Simulation summary

r2SCAN gives La3AgGa3Ge2 in P-62m a Ge NQCC (absolute value) of 71.1 MHz and a highest ν_NQR(Ge) of 11.8 MHz.
r2SCAN+rVV10 predicts that beryllium telluride in R3̄m, no. 166 has a Pugh's ratio B/G of 1.56, a speed of longitudinal sound waves of 3.34 km/s, a transverse acoustic velocity of 1.97 km/s, an average elastic wave velocity vm of 2.18 km/s, a TD of 226 K and a minimum lattice thermal conductivity κ_min of 0.49 W m⁻¹ K⁻¹.
r2SCAN+U gives LiMo₃O₈ in C2/m, no. 12 a NN Mo–O separation of 1.71 Å and a NN Li–O separation of 2.14 Å.
r2SCAN gives Y₃Mg₃RhCu₂ in P6̄2m, no. 189 an interband contribution to ε2 at 0.5 eV of 93, an interband contribution to ε2 at 0.75 eV of 61, an interband contribution to ε2 at 1 eV of 37, an interband contribution to ε2 at 1.25 eV of 17, an interband contribution to ε2 at 1.5 eV of 16 and an interband contribution to ε2 at 2 eV of 13.